Within rev-vdW-DF2, the reaction Ir(MeCp)(chd)* → Ir(cyclo[C(CH2)CHCHCHCH])(chd)* + H* on Ir(211) precovered with 7.7 O per nm² (1.82 nm² cell, chd: 1,3-cyclohexadiene) (remark: this method missed its lab check on clean surfaces' barriers; an adsorbate's ring lies on the surface, and has nearly left its metal; an adsorbed state may be short-lived) is found to have a reaction barrier measured from the adsorbed reactant of 1.18 eV.